Simulation summary

Task: estimate the HSE06 result for a nearest-neighbor Li_i–Ag_Zn pair in wurtzite zinc monoxide (charge +1, spin 1/2, about Cs symmetry, nucleus: Zn with 4 O at 1.94 to 2.03 Å, 2.79 Å from the atom with the most spin).
Answer: eQV_zz/h (⁶⁷Zn) 11.5 MHz, η_EFG 0.72, local spin population from Voronoi analysis 0.008 electrons, PAW-sphere s spin population of the atom -0.003 electrons, atomic p spin population ρ_p (PAW sphere) -0.002 electrons and N_d↑ − N_d↓ in the atom's PAW sphere 0.011 electrons

Task: estimate the r2SCAN on HSE06 geometries result for a nearest-neighbor Zn_Al–Mg_Al pair in wurtzite aluminium nitride (charge -1, spin 1/2, about Cs symmetry, nucleus: Zn with 4 N at 1.97 to 2.11 Å, part of the defect, 2.11 Å from the atom with the most spin).
Answer: eQV_zz/h (⁶⁷Zn) 38.4 MHz and local spin population from Voronoi analysis 0.059 electrons

Q: What does HSE06 give for a nearest-neighbor Zn_Ga–F_N pair in hexagonal gallium mononitride (charge 0, spin 1/2, about C1 symmetry, nucleus: Zn with 3 N at 1.96 to 1.98 Å and 1 F at 2.20 Å, part of the defect, 3.43 Å from the atom with the most spin) (remark: this charge is never the stable one)?
A: The eQV_zz/h (⁶⁷Zn) is 53.8 MHz, the η_EFG is 0.03, the local spin population from Voronoi analysis is 0.026 electrons, the PAW-sphere s spin population of the atom is 0.001 electrons, the atomic p spin population ρ_p (PAW sphere) is 0.006 electrons and the N_d↑ − N_d↓ in the atom's PAW sphere is 0.001 electrons.

Q: What does DD-PBE0 on HSE06 geometries give for Co_Ga in monoclinic indium gallium zinc oxide (InGaZnO4) (space group P2/m, monoclinic) (Ga and Zn ordered in rows, charge -1, spin 3/2, about Cs symmetry, nucleus: Zn with 4 O at 1.94 to 2.01 Å, 3.31 Å from the atom with the most spin, mean of 2 alike) (remark: the sign means little, as η is near 1)?
A: The eQV_zz/h (⁶⁷Zn) is -8.33 MHz.

Q: What does DD-PBE0 on HSE06 geometries give for a nearest-neighbor Cu_i–Zn_Al pair in α-aluminum(III) oxide (space group R-3c, rhombohedral) (charge +1, spin 1/2, about C1 symmetry, nucleus: Zn with 6 O at 1.93 to 2.13 Å and 1 Cu at 2.18 Å, part of the defect, 2.18 Å from the atom with the most spin)?
A: The eQV_zz/h (⁶⁷Zn) is -2.09 MHz and the local spin population from Voronoi analysis is -0.004 electrons.

Task: estimate the DD-PBE0 on HSE06 geometries result for a nearest-neighbor Zn_Ga–Zn_Ga pair in β-gallium sesquioxide (charge -1, spin 1/2, on the Ga site with 4 O at a mean 1.84 Å and the Ga site with 4 O at a mean 1.84 Å, about Cs symmetry, nucleus: Zn with 4 O at 1.89 to 1.99 Å, part of the defect, 1.99 Å from the atom with the most spin, mean of 2 alike).
Answer: eQV_zz/h (⁶⁷Zn) 22.2 MHz and local spin population from Voronoi analysis 0.005 electrons

Task: estimate the DD-PBE0 on HSE06 geometries result for Zn_Si in zincblende SiGe (space group F-43m, cubic) (an ordered alloy, charge -1, spin 1/2, about Cs symmetry, nucleus: Zn with 4 Ge at 2.38 to 2.50 Å, part of the defect, 2.5 Å from the atom with the most spin) (remark: probably depends on the cell's size).
Answer: eQV_zz/h (⁶⁷Zn) 21.1 MHz and local spin population from Voronoi analysis 0.074 electrons